Computed values

compound  system  theory  remark  result
Si(100)-(2×1), with one Cl on each dimer atom  etch step (*Si)2(*SiCl)SnCl + HCl(g) → (*Si)2SnCl2 + *SiHCl (HCl breaking the Sn-Si dimer bond; Sn in place of the reacting Si atom), 1.18 nm² cell  HSE06-D3(BJ)//r2SCAN+rVV10 with a ωB97M-V cluster correction  r2SCAN+rVV10 missed its lab check on barriers  energy barrier from the adsorbed reactants to the transition state 1.93 eV; transition-state energy relative to the separated reactants 1.75 eV; energy barrier for the reverse reaction 1.60 eV
isolated slab with 2 metal-atom layers built from bulk antipolar Pbca Hf0.5Zr0.5O2 in the (001) orientation  indexed on a 10.0 × 5.2 × 5.1 Å cell, Hf and Zr in alternate planes, bare  r2SCAN+rVV10  not checked against measurements; the film left that phase as it relaxed, and what it became depends on the search  excess stress per surface in the direction of the 5.24 Å cell edge (positive values tensile) 1.98 N/m; excess in-plane normal force per unit width per face perpendicular to the 5.24 Å cell edge (positive in tension) 0.65 N/m; excess shear stress abs(σ12) per slab surface (axis 1 along the 5.24 Å lattice vector) 2.55 N/m